Crystal	Symmetry	Functional	Bulk modulus B0 [GPa]
CaAl2O4	P21	r2SCAN	86